a-SrTiO₃, reaction Sr-O + H2 → Sr-H + H-O of one molecule with one Sr-O bond, single typical site, bond length 2.59 Å, first shell of target Sr: 7 O, of leaving O: 1 Ti and 3 Sr, angles to the bond at O: 89°, 97°, 110°; rev-vdW-DF2 on r2SCAN+rVV10 geometries (remark: the same calculation in r2SCAN+rVV10 missed its lab check on reaction energies; a learned potential made the glass; other bonds change too; the search is unsure in glasses with a metal; reducing the cations instead may be far more favourable; the attacked bond doesn't fully break); energy of the product minus that of the free molecule plus the empty glass 1.27 eV
reaction Al(C2H5)(dmap)* → Al(dmap)* + C2H5* on Al/Cu-terminated η2-CuAl(001) (axes b < c < a), dmap: 1-dimethylamino-2-propoxide; optB88-vdW//rev-vdW-DF2 (remark: this method puts whole depositions too far uphill); ΔE of reaction with adsorbates at infinite separation -0.12 eV
bond scission in adsorbed C₂H₆ to give 2 CH₃* on W(110); RPBE//rev-vdW-DF2 (remark: not checked against measurements); ΔE of reaction with adsorbates at infinite separation -0.48 eV
the reaction SiClN(CH3)2* → N(CH3)2* + SiCl* on Mo/Si-terminated tetragonal MoSi2(110); r2SCAN+rVV10//rev-vdW-DF2 (remark: not checked against measurements); ΔE of reaction with adsorbates at infinite separation 0.49 eV